First-principles data

With r2SCAN, we obtain for CuIrO3 (space group P21212) a highest magnetic moment on any atom of 0.50 μB, a magnetisation μ0M of 0.00 T and a magnitude of the spin polarisation P at the Fermi energy of 0.00 %.

With r2SCAN, we obtain for Li₂MnSiO₄(O₂) (space group No. 11) a highest magnetic moment on any atom of 2.49 μB, a magnetisation μ0M of 0.00 T and an energy of the lowest non-ferromagnetic order relative to the ferromagnetic state of -15 meV per magnetic atom.

With r2SCAN, we obtain for Ta₆MnCo₉Si₂ (space group No. 164) a highest magnetic moment on any atom of 2.36 μB, a magnetisation μ0M of 0.02 T, a magnitude of the spin polarisation P at the Fermi energy of 36 % and an energy of the lowest non-ferromagnetic order relative to the ferromagnetic state of 8 meV per magnetic atom.

With r2SCAN, we obtain for FeAlGe2 (space group Cmmm) a highest magnetic moment on any atom of 1.46 μB, a magnetisation μ0M of 0.00 T, a magnitude of the spin polarisation P at the Fermi energy of 0.00 % and an energy of the lowest non-ferromagnetic order relative to the ferromagnetic state of -57 meV per magnetic atom.

With r2SCAN+U+rVV10, we obtain for CrSnSeO4 (space group P-1) a highest magnetic moment on any atom of 2.37 μB, a magnetisation μ0M of 0.00 T and an energy of the lowest non-ferromagnetic order relative to the ferromagnetic state of -65 meV per magnetic atom.

Calculations on BaFeO₂ (space group No. 152) with r2SCAN+U yield a highest magnetic moment on any atom of 3.13 μB, a magnetisation μ0M of 0.00 T and an energy of the lowest non-ferromagnetic order relative to the ferromagnetic state of -45 meV per magnetic atom.

With r2SCAN+rVV10, we obtain for La2CoSb3 (space group P4/nmm) (remark: the magnetic order is undecided) a highest magnetic moment on any atom of 1.40 μB, a magnetisation μ0M of 0.07 T, a magnitude of the spin polarisation P at the Fermi energy of 14 % and an energy of the lowest non-ferromagnetic order relative to the ferromagnetic state of 0.0 meV per magnetic atom.

Calculations on BiNi₂AlO₆ (space group No. 2) with r2SCAN+U+rVV10 yield a highest magnetic moment on any atom of 1.70 μB, a magnetisation μ0M of 0.00 T and an energy of the lowest non-ferromagnetic order relative to the ferromagnetic state of -14 meV per magnetic atom.

Calculations on Pd9Pb (space group Cmmm) with r2SCAN (remark: the magnetic order is undecided) yield a highest magnetic moment on any atom of 0.31 μB, a magnetisation μ0M of 0.00 T, a magnitude of the spin polarisation P at the Fermi energy of 0.00 % and an energy of the lowest non-ferromagnetic order relative to the ferromagnetic state of -2 meV per magnetic atom.

Calculations on Sr₂Cu₃Co₂N₃ (space group No. 47) with r2SCAN (remark: the magnetic order is undecided) yield a highest magnetic moment on any atom of 1.70 μB, a magnetisation μ0M of 0.03 T, a magnitude of the spin polarisation P at the Fermi energy of 64 % and an energy of the lowest non-ferromagnetic order relative to the ferromagnetic state of 0.0 meV per magnetic atom.

Calculations on Fe₃O₄ (space group No. 12) with r2SCAN+U yield a highest magnetic moment on any atom of 3.92 μB, a magnetisation μ0M of 0.77 T and an energy of the lowest non-ferromagnetic order relative to the ferromagnetic state of -152 meV per magnetic atom. In the lab, Fe3O4 (Fd-3m) shows an ordered moment of 3.82 μB (single crystal, for Fe, 298 K, A (tetrahedral) site, 1.2% Ti, room temperature uncertain). In the lab, Fe3O4 (spinel, Fd-3m) shows a saturation magnetisation of 0.599 T (300 K).

Calculations on ScMnAl₈ (space group No. 38) with r2SCAN (remark: the magnetic order is undecided) yield a highest magnetic moment on any atom of 3.44 μB, a magnetisation μ0M of 0.00 T, a magnitude of the spin polarisation P at the Fermi energy of 0.00 % and an energy of the lowest non-ferromagnetic order relative to the ferromagnetic state of -3 meV per magnetic atom.

With r2SCAN, we obtain for V₁₁Fe₆B₂ (space group No. 65) (remark: the magnetic order is undecided) a highest magnetic moment on any atom of 2.58 μB, a magnetisation μ0M of 0.00 T and a magnitude of the spin polarisation P at the Fermi energy of 0.00 %.

With r2SCAN+rVV10, we obtain for CoSb2Te5 (space group P3) (remark: the magnetic order is undecided) a highest magnetic moment on any atom of 1.77 μB, a magnetisation μ0M of 0.02 T, a magnitude of the spin polarisation P at the Fermi energy of 8 % and an energy of the lowest non-ferromagnetic order relative to the ferromagnetic state of 0.0 meV per magnetic atom.

Calculations on double perovskite Sr₂MgOsO₆ with HSE06 yield a highest magnetic moment on any atom of 0.87 μB, a magnetisation μ0M of 0.00 T and an energy of the lowest non-ferromagnetic order relative to the ferromagnetic state of -20 meV per magnetic atom.

Calculations on La₂Fe₃Sn₅ (space group No. 128) with r2SCAN (remark: the magnetic order is undecided) yield a highest magnetic moment on any atom of 2.91 μB, a magnetisation μ0M of 0.29 T, a magnitude of the spin polarisation P at the Fermi energy of 8 % and an energy of the lowest non-ferromagnetic order relative to the ferromagnetic state of -24 meV per magnetic atom.

With PBE0, we obtain for CuMnFeO4 (space group P4122) a highest magnetic moment on any atom of 3.80 μB, a magnetisation μ0M of 0.00 T and an energy of the lowest non-ferromagnetic order relative to the ferromagnetic state of -126 meV per magnetic atom.

Calculations on Mg2VSe4F (space group P21/m) with r2SCAN+rVV10 yield a highest magnetic moment on any atom of 1.84 μB, a magnetisation μ0M of 0.00 T, a magnitude of the spin polarisation P at the Fermi energy of 0.00 % and an energy of the lowest non-ferromagnetic order relative to the ferromagnetic state of -30 meV per magnetic atom.

Calculations on AuVSe₃ (space group No. 12) with r2SCAN+rVV10 (remark: the magnetic order is undecided) yield a highest magnetic moment on any atom of 1.38 μB, a magnetisation μ0M of 0.11 T, a magnitude of the spin polarisation P at the Fermi energy of 55 % and an energy of the lowest non-ferromagnetic order relative to the ferromagnetic state of 1 meV per magnetic atom.

With r2SCAN+U, we obtain for MgMn₂MoO₆ (space group No. 4) a highest magnetic moment on any atom of 3.96 μB, a magnetisation μ0M of 0.00 T and an energy of the lowest non-ferromagnetic order relative to the ferromagnetic state of -15 meV per magnetic atom.

With r2SCAN, we obtain for VCrCo2Si2 (space group Pmn21) a highest magnetic moment on any atom of 2.69 μB, a magnetisation μ0M of 0.00 T and a magnitude of the spin polarisation P at the Fermi energy of 0.00 %.

With r2SCAN+U, we obtain for CrF₃ (space group No. 167) a highest magnetic moment on any atom of 2.41 μB, a magnetisation μ0M of 0.00 T and an energy of the lowest non-ferromagnetic order relative to the ferromagnetic state of -20 meV per magnetic atom. Experimentally, CrF3 (rhombohedral VF3 type, R-3c) has an ordered moment of 3 μB (for Cr, neutron diffraction).

Calculations on Cu₃V₄O₁₂ (space group No. 204) with r2SCAN yield a highest magnetic moment on any atom of 0.47 μB, a magnetisation μ0M of 0.06 T and a magnitude of the spin polarisation P at the Fermi energy of 100 %.

Calculations on CeVO₄ (space group No. 11) with r2SCAN (remark: the magnetic order is undecided) yield a highest magnetic moment on any atom of 0.59 μB, a magnetisation μ0M of 0.14 T and an energy of the lowest non-ferromagnetic order relative to the ferromagnetic state of 1 meV per magnetic atom.

With r2SCAN+U, we obtain for MnFe₆(PO₄)₈ (space group No. 1) a highest magnetic moment on any atom of 3.99 μB, a magnetisation μ0M of 0.00 T and an energy of the lowest non-ferromagnetic order relative to the ferromagnetic state of -32.6 meV per magnetic atom.

Calculations on Ni3Pd11Sb2 (space group Pmmn) with r2SCAN (remark: the magnetic order is undecided) yield a highest magnetic moment on any atom of 0.85 μB, a magnetisation μ0M of 0.12 T, a magnitude of the spin polarisation P at the Fermi energy of 27 % and an energy of the lowest non-ferromagnetic order relative to the ferromagnetic state of 0.0 meV per magnetic atom.

Calculations on Li8TiAl7Si8 (space group F-43m) with r2SCAN yield a highest magnetic moment on any atom of 0.71 μB, a magnetisation μ0M of 0.03 T, a magnitude of the spin polarisation P at the Fermi energy of 100 % and an energy of the lowest non-ferromagnetic order relative to the ferromagnetic state of 29 meV per magnetic atom.

Calculations on Mn₅CP₂ (space group No. 63) with r2SCAN+rVV10 yield a highest magnetic moment on any atom of 3.22 μB, a magnetisation μ0M of 0.00 T and a magnitude of the spin polarisation P at the Fermi energy of 0.00 %.

With r2SCAN, we obtain for SrScO (space group P2/m) a highest magnetic moment on any atom of 0.21 μB, a magnetisation μ0M of 0.03 T and a magnitude of the spin polarisation P at the Fermi energy of 8 %.

Calculations on MnScN₂ (space group No. 156) with r2SCAN (remark: the magnetic order is undecided) yield a highest magnetic moment on any atom of 2.91 μB, a magnetisation μ0M of 0.00 T and a magnitude of the spin polarisation P at the Fermi energy of 0.00 %.

Calculations on Cu8Cr4Ge7O24 (space group P2/m) with r2SCAN+U yield a highest magnetic moment on any atom of 2.39 μB, a magnetisation μ0M of 0.00 T and an energy of the lowest non-ferromagnetic order relative to the ferromagnetic state of -46 meV per magnetic atom.

Calculations on Cu₂Mo₂O₅ (space group No. 51) with r2SCAN yield a highest magnetic moment on any atom of 0.52 μB, a magnetisation μ0M of 0.00 T, a magnitude of the spin polarisation P at the Fermi energy of 0.00 % and an energy of the lowest non-ferromagnetic order relative to the ferromagnetic state of -164 meV per magnetic atom.